First-principles data

- Cu₆SrAs₂ in P4/mmm, tetragonal: WC density of states within about 0.2 eV of the Fermi energy 0.309 states/eV per atom